Simulation summary

Task: estimate the r²SCAN result for InGa2AlS6 [No. 146].
Answer: E_f -0.79 eV per atom

Q: What does PBEsol+D3(BJ) give for ordered Cd0.5Zn0.5Te [No. 160] (remark: doubtful: it includes the strain energy of another functional's geometry)?
A: The E_f is -0.24 eV per atom.

Task: estimate the PET-MAD-S 1.6 (machine-learned potential) result for Hf2Ti2CN3 [No. 166].
Answer: E_f -1.74 eV per atom

Task: estimate the PET-OMAD-S+D3(BJ) (machine-learned potential) result for Cd5SSe2Te2 [No. 160].
Answer: E_f -0.41 eV per atom

Q: What does GGA-PBEsol give for Ca3La3Cd2 [No. 166]?
A: The E_f is -0.07 eV per atom.

Task: estimate the GGA-PBEsol result for ordered Sn0.5Si0.5O2 [No. 20].
Answer: E_f -2.05 eV per atom

Task: estimate the GGA-PBE result for Lu2Co5RuB4 [No. 65] (remark: doubtful: it includes the strain energy of another functional's geometry).
Answer: E_f -0.48 eV per atom

Q: What does MACE-MPA-0 (machine-learned potential) give for ScBiGa2O6 [No. 146]?
A: The E_f is -2.19 eV per atom.

Q: What does GGA-PBEsol give for YMn6Sn2Ge4 [P-6m2] (remark: doubtful: it includes the strain energy of another functional's geometry)?
A: The E_f is -0.23 eV per atom.

Task: estimate the PET-OMAD-S+D3(BJ) (machine-learned potential) result for Sc2GaN3 [I4/mmm].
Answer: E_f -1.54 eV per atom

Q: What does MS2 give for Zr5GaSn3 [P63/mcm] (remark: doubtful: it includes the strain energy of another functional's geometry)?
A: The E_f is -0.79 eV per atom.

Task: estimate the SevenNet-0 (machine-learned potential) result for Y2Sc2AlInN6 [No. 5].
Answer: E_f -1.32 eV per atom